DFT results

SrWBS5 (Cmme)
functional: r²SCAN
density: 4.04 g/cm³
energy above competing phases: 320 meV/atom
cohesive energy: 4.66 eV/atom
states at Fermi level: 0.13 per eV per atom

BePtSe3 (C2/m)
functional: r²SCAN+rVV10
density: 6.97 g/cm³
energy above competing phases: 162 meV/atom
cohesive energy: 4.10 eV/atom

Cu5MnRh6O13 (P-6m2)
functional: r²SCAN+U
density: 6.85 g/cm³
energy above competing phases: 26 meV/atom

Sc2TiO5 (Cmc21)
functional: r²SCAN+U
density: 3.62 g/cm³

Li2CuVO4 (I-42m)
functional: r²SCAN+U
density: 3.72 g/cm³
energy above competing phases: 25 meV/atom

Zn3GeO4 (P212121)
functional: r²SCAN
density: 5.29 g/cm³
cohesive energy: 4.02 eV/atom

Sc3Ge2 (P4/mbm)
functional: r²SCAN
density: 4.65 g/cm³
energy above competing phases: 84 meV/atom
cohesive energy: 4.81 eV/atom
states at Fermi level: 0.86 per eV per atom

Ca2ScS4 (Cmmm)
functional: r²SCAN
density: 2.40 g/cm³
energy above competing phases: 190 meV/atom
cohesive energy: 4.86 eV/atom
states at Fermi level: 0.52 per eV per atom

RuO3 (Pnma)
functional: r²SCAN+rVV10
density: 5.72 g/cm³
cohesive energy: 4.62 eV/atom
states at Fermi level: 0.365 per eV per atom

AuTaO4 (Pbcm)
functional: r²SCAN
density: 9.53 g/cm³
energy above competing phases: 96 meV/atom
cohesive energy: 5.56 eV/atom

AgTiNbO5 (P-1)
functional: r²SCAN
density: 5.01 g/cm³
energy above competing phases: 12 meV/atom
cohesive energy: 6.07 eV/atom

CrSn2O6 (P21/c)
functional: r²SCAN+U+rVV10
density: 6.40 g/cm³
energy above competing phases: 50 meV/atom
states at Fermi level: 0.08 per eV per atom

KAgCuF6 (C2/c)
functional: r²SCAN+rVV10
density: 4.25 g/cm³
cohesive energy: 3.43 eV/atom

BiVO4 (C2221)
functional: r²SCAN
density: 5.59 g/cm³
energy above competing phases: 34 meV/atom
cohesive energy: 5.13 eV/atom
measured: BiVO4 (pucherite, Pbcn): density 6.63 g/cm³ (calculated from unit cell, X-ray)

Ti2Mn3Sb (P-3m1)
functional: r²SCAN
density: 6.85 g/cm³
cohesive energy: 3.81 eV/atom
states at Fermi level: 0.679 per eV per atom

Mg3GeO5 (R-3m)
functional: r²SCAN
density: 4.19 g/cm³
energy above competing phases: 1 meV/atom